Simulation summary

formula  space group  system  functional  result
CdPb  R-3m  -  MACE-MPA-0 (machine-learned potential)  volume 28.2 Å³/atom
Al<sub>3</sub>NPAs  P3m1, trigonal  point defect Ge<sub>As</sub> (site 2 of 2), substitution level 1/8  PBE  lattice constant a 3.717 Å; lattice constant c 18.03 Å; mean distance from the doped site to its 4 nearest neighbours 2.471 Å; change in volume per atom 0.216 %
InGaAsP  Pmc21  (010) surface, 7.2 Å film  HSE06@PBE  calculated smallest direct gap 1.757 eV
Ta  -  film with its surfaces parallel to the (111) planes, around 13 Å in thickness  PBE  work function 3.79 eV
SnCSi<sub>6</sub>  R3m, rhombohedral  -  PBE  energy of formation 0.28 eV/atom
Cd<sub>3</sub>SSe<sub>2</sub>  P3m1, trigonal  -  HSE06@PBE  calculated widest gap near the Fermi level 1.490 eV; calculated gap between filled and empty levels 1.490 eV
ZrSiS(100) slab  P4/nmm, tetragonal  3.5 Å slab  r²SCAN  work function 4.70 eV
AgSe  C2/c  (010) surface, 8.2 Å film  PBE  work function 4.92 eV